{"formula": "MgRhSi2", "sg": "Cmcm", "xc": "PBEsol", "density of states within about 0.2 eV of the Fermi level [states/eV per atom]": 0.294, "shear modulus (Hill average) [GPa]": 57.56, "Young's modulus (Hill average) [GPa]": 150.6, "Poisson's ratio (Hill average)": 0.308, "longitudinal speed of sound in a polycrystal [km/s]": 6.391, "transverse speed of sound in a polycrystal [km/s]": 3.365}
{"formula": "Ba2V2Ni2As3P", "sg": "C2", "xc": "SOGGA", "remark": "doubtful: it includes the strain energy of another functional's geometry", "energy of formation [eV/atom]": -0.8}
{"formula": "Na3LiWO5", "sg": "P-1", "xc": "HSE06", "calculated smallest direct gap [eV]": 5.141}
{"formula": "YInSe3", "sg": "R3c", "case": "neutral Se vacancy, 30-atom cell, from the pure elements", "xc": "PET-OMat-S+D3(BJ) (machine-learned potential)", "defect formation energy [eV]": 2.0}
{"formula": "LaPtBN", "sg": "P4/nmm", "case": "Y on the La site, 1 in 8", "xc": "HSEsol", "density of states within about 0.4 eV of the Fermi level [states/eV per atom]": 0.214}
{"formula": "HfZrBi", "sg": "I4mm", "case": "(110)-oriented surface, 5.3 Å film", "xc": "r2SCAN+SOC", "remark": "doubtful", "density of states within about 0.2 eV of the Fermi level [states/eV per atom]": 0.942}
{"formula": "Ti2Cr2C3N", "sg": "R-3m", "xc": "r2SCAN", "energy of formation [eV/atom]": -0.7}
{"formula": "MoCr4", "sg": "I4/m", "case": "(100)-oriented surface, 9.7 Å film", "xc": "r2SCAN+rVV10", "surface energy [J/m2]": 3.8}
{"formula": "PaCl4", "case": "(001)-oriented slab, about 8 Å thick, with I for the outermost Cl", "xc": "PBEsol", "mean distance to the nearest neighbour [Å]": 2.666, "height between the outermost atoms [Å]": 7.502, "distance from a replaced site to the nearest atom of the rest of the film [Å]": 2.945}
{"formula": "CaRh2Al2", "sg": "P4/nmm", "case": "(100)-oriented surface, 8.5 Å film", "xc": "TASK", "work function [eV]": 3.6}
{"formula": "MgPSe3", "sg": "R-3", "case": "two-dimensional structure, 3 layers", "xc": "HSE06+D3", "remark": "doubtful: two programs disagree under rVV10", "mean electron mass [m_e]": 0.40}
{"formula": "HfTiCu", "sg": "I4mm", "case": "(110)-oriented surface, 6.4 Å film", "xc": "AM05", "remark": "doubtful: it includes the strain energy of another functional's geometry", "surface energy [J/m2]": 2.3}
{"formula": "LuScMn4C4", "sg": "F222", "xc": "HSE06", "density of states within about 0.4 eV of the Fermi level [states/eV per atom]": 0.304}
{"formula": "SrPtZn", "sg": "P4/nmm", "xc": "HSE06", "density of states within about 0.2 eV of the Fermi level [states/eV per atom]": 0.262}
{"formula": "Ni6In2N", "sg": "Fm-3m", "xc": "N12", "calculated band gap [eV]": 0.0}
{"formula": "rutile SnO2", "sg": "P42/mnm", "case": "Mn substituting for Sn, 1 in 8", "xc": "LDA", "net spin moment of the cell [μB]": 3, "largest spin moment on one atom [μB]": 2.666}
{"formula": "4H-Ag", "sg": "P63/mmc", "case": "Ga substituting for Ag (site 2 of 2), 6.25% Ga", "xc": "HISS", "density of states within about 0.4 eV of the Fermi level [states/eV per atom]": 0.273}
{"formula": "AgHg2BSe4", "sg": "I-4", "case": "Au on the Ag site, 1 in 4", "xc": "r2SCAN", "substitution energy [eV]": 0.6}
{"formula": "CuAlTe2", "sg": "I-42d", "case": "Hf on the Al site, 10% Hf", "xc": "PBEsol", "net spin moment of the cell [μB]": 1, "largest spin moment on one atom [μB]": 0.464}
{"formula": "Y3IrNi2Al3", "sg": "P-62m", "case": "(10-10)-oriented surface, 12.1 Å film", "xc": "r2SCAN+rVV10", "work function [eV]": 3.2}
{"formula": "RaMnSbF", "sg": "P4/nmm", "case": "(101)-oriented surface, 8.2 Å film", "xc": "HSE06", "remark": "not the ground state; doubtful", "work function [eV]": 1.6}
{"formula": "Mo4AlS8", "sg": "I-4m2", "case": "(001)-oriented surface, 9.7 Å film", "xc": "HISS", "remark": "doubtful: this k-mesh is coarse for a metal", "ionization energy [eV]": 5.9}
{"formula": "MgLaNi2Ga2", "sg": "P-3m1", "case": "(11-20)-oriented surface, 4.2 Å film", "xc": "LDA", "remark": "doubtful: it includes the strain energy of another functional's geometry", "surface energy [J/m2]": 1.3}
{"formula": "Sc2RuZn4", "sg": "P4/nmm", "case": "Cd on the Zn site, 1 in 16", "xc": "r2SCAN+rVV10", "density of states within about 0.4 eV of the Fermi level [states/eV per atom]": 0.242}
{"formula": "V4N3", "sg": "Fmmm", "xc": "r2SCAN", "lattice constant a [Å]": 5.749, "lattice constant b [Å]": 5.756, "lattice constant c [Å]": 7.967, "density [g/cm³]": 6.192, "mean distance to the nearest neighbour [Å]": 2.009, "mean distance from V to its 4 nearest neighbours [Å]": 2.023}
{"formula": "Na4LiI5", "sg": "R-3m", "case": "neutral I vacancy (site 1 of 3), 30-atom cell", "xc": "HSE06", "calculated widest gap near the Fermi level [eV]": 2.980, "calculated gap between filled and empty levels [eV]": 0.434, "net spin moment of the cell [μB]": 1, "largest spin moment on one atom [μB]": 0.032}
{"formula": "chalcopyrite-type ZnSnP2", "case": "N on the P site, 1 in 16", "xc": "PBEsol", "calculated widest gap near the Fermi level [eV]": 0.315, "calculated gap between filled and empty levels [eV]": 0.315, "experiment": "undoped ZnSnP2 (chalcopyrite, I-42d): band gap 1.66 eV (at Γ)"}
{"formula": "BaRuIrAs2", "case": "(100)-oriented slab, about 8 Å thick, with Rh for the outermost Ru", "xc": "LDA", "calculated band gap [eV]": 0.0}
{"formula": "Mn5Co6Ge", "sg": "Immm", "case": "neutral Mn vacancy (site 1 of 3), 24-atom cell", "xc": "HSE06", "density of states within about 0.4 eV of the Fermi level [states/eV per atom]": 0.275, "spin polarisation near the Fermi level [%]": -2.02, "net spin moment of the cell [μB]": 52.78, "largest spin moment on one atom [μB]": 3.675}
{"formula": "PdTi2Ge2", "sg": "P4/mbm", "xc": "LDA", "density of states within about 0.2 eV of the Fermi level [states/eV per atom]": 0.682}
{"formula": "Zn3GaO4", "sg": "I-42m", "xc": "r2SCAN", "lattice constant a [Å]": 4.598, "lattice constant c [Å]": 9.179}
{"formula": "1T-VS2", "case": "Sb on the S site, 1 in 18", "xc": "LDA", "remark": "doubtful: it includes the strain energy of another functional's geometry", "substitution energy [eV]": 1.6}